Task: estimate the HSE result for Sb6O8S in #148.
Answer: computed energy gap 2.83 eV

Q: What does HSE give for IrGa3 in P42/mnm (remark: without spin-orbit coupling)?
A: The computed energy gap is 0.17 eV.